Computed values

## Pd8AgTe2 (space group C2/m), (110) surface, 7.8 Å film
PBEsol results
density of states within about 0.2 eV of the Fermi level: 0.633 states/eV per atom

## Ta₃Ag₂, (110)-oriented slab, thickness ~7 Å, Cu replacing the outermost Ag atoms
PBEsol results
work function: 4.57 eV

## HfSn3S6Se2 (space group Pm), neutral Sn vacancy (next to 6 S), 24-atom cell, from the pure elements
rev-vdW-DF2 results
formation energy: 3.04 eV

## Ir₇Rh (space group Fm3̄m), neutral V_Ir (next to 12 Ir), 32-atom supercell, Rh-rich conditions
PBEsol results
remark: doubtful
formation energy: 2.00 eV